Formula; Symmetry; Method; Average distance from Zr to its 10 nearest neighbors [Å]
Zr5TiNbBi; Amm2; DFT-r2SCAN; 3.116
orthorhombic Zr₄Ti₂NbBi; Amm2; DFT-r2SCAN; 3.081
HfZrSi4; P-1; DFT-r2SCAN; 2.799